Simulation summary

[r²SCAN] aluminum nitride (0001)/Ti5Ge3 interface: specific interfacial energy = 2.45 J/m^2